Formula; Symmetry; System; measured; Method; Remark; Result
TaCs₂F₂Br₄; No. 12; (110) slab, 12.2 Å film; -; DFT (PBEsol); -; γ_surf 0.1 J/m2
Mn6Co5Ga; Cmmm; (010) surface, 6.0 Å film; -; r2SCAN meta-GGA; doubtful; spin polarisation near the Fermi level -41.15 %
Al₃Ga₂Zr; No. 15; -; -; HSE06 hybrid DFT; doubtful: it includes the strain energy of another functional's geometry; enthalpy of formation -0.3 eV atom⁻¹
Sn₂CuPt₉; No. 123; neutral oxygen interstitial, 24-atom cell; -; r2SCAN meta-GGA; -; largest displacement of a host atom 0.323 Å
VTi₂Si₃; No. 38; (010) slab, 9.3 Å film; -; HSE06 hybrid DFT; -; calculated VBM–CBM gap 0.0 eV
ZrCu₂Te₃; No. 12; (001) slab, 7.1 Å film; -; r2SCAN meta-GGA; -; near-Fermi-level density of states (DOS, window half-width ≈ 0.2 eV) 0.095 states/eV per atom
Rh₂Cr; No. 194; (0001) slab, 12.7 Å film; -; DFT-LDA; -; near-Fermi-level density of states (DOS, window half-width ≈ 0.2 eV) 0.788 states/eV per atom
Rb₂TeBr₆; No. 87; selenium substitutional on bromine (1-fold site), 1 in 24; -; r2SCAN meta-GGA; -; "a 7.583 Å; cell length c 11.10 Å; mean separation between the doped site and its nearest neighbour (NN) 2.438 Å; ΔV/V (per-atom volumes) -0.696 %"
Sn₃CuAuCo; No. 164; (101̄0) slab, 3.5 Å film; -; PET-OMat-S (machine-learned potential); -; γ_surf 0.8 J/m2
Nb₂TiZr₂N₅; No. 107; -; -; HSE06 hybrid DFT; doubtful; near-Fermi-level density of states (DOS, window half-width ≈ 0.2 eV) 0.344 states/eV per atom
Au₃LaSr; No. 63; (001) slab, 6.9 Å film; -; HSE06 hybrid DFT; -; near-Fermi-level density of states (DOS, window half-width ≈ 0.2 eV) 0.603 states/eV per atom
InSiTe₃; -; two-dimensional structure; -; r2SCAN meta-GGA; -; ionization potential 5.5 eV
SnCuPd; No. 139; neutral tin-on-copper antisite defect, 30-atom cell; -; r2SCAN meta-GGA; -; near-Fermi-level density of states (DOS, window half-width ≈ 0.4 eV) 0.314 states/eV per atom
Sr4Cu4BiSb3; Imm2; -; -; r2SCAN meta-GGA; -; "modulus of rigidity (Hill average) 36.04 GPa; E_Hill 87.71 GPa; mixing enthalpy with respect to P63/mmc SrCuBi and P63/mmc SrCuSb 1.505 meV/atom; Poisson's ratio (Hill) 0.217; longitudinal wave velocity of the polycrystalline aggregate 4.023 km/s; S-wave velocity of the polycrystalline material 2.419 km/s"
InPd₃As; No. 1; -; -; HSEsol; -; near-Fermi-level density of states (DOS, window half-width ≈ 0.4 eV) 0.298 states/eV per atom
periclase (MgO); -; -; band gap = 7.7 eV (rock salt); WC; -; calculated VBM–CBM gap 4.8 eV
AlScGe; No. 139; (001) slab, 13.7 Å film; -; DFT (PBEsol); -; E_vac − E_F 3.5 eV
Sc12GaAl3; P4/mmm; neutral Al vacancy (site 2 of 2), 32-atom cell; -; r²SCAN+SOC; -; near-Fermi-level density of states (DOS, window half-width ≈ 0.4 eV) 1.429 states/eV per atom
SnPb₇S₈; No. 139; antimony substitutional on lead (site 1 of 2), 1 in 14; -; DFT-LDA; doubtful: it includes the strain energy of another functional's geometry; substitutional energy 1.4 eV
OsW₂Te₄; No. 2; -; -; mBEEF; -; hole eff. mass (directional harmonic avg.) 0.556 m_0
InAuSTe; No. 8; -; -; r2SCAN meta-GGA; -; V/N 29 Å³ per atom
AlRh₂Ti; No. 139; (100) slab, 4.1 Å film; -; r²SCAN+rVV10; -; γ_surf 2.5 J/m2
ZrAg₂Sr₂S₅; No. 12; (010) slab, 7.7 Å film; -; optB88-vdW; -; ionization potential 5.7 eV
anti-CdI2-type Ti₂O; No. 164; tungsten substitutional on titanium, 1 in 18; -; r2SCAN meta-GGA; -; substitutional energy 2.6 eV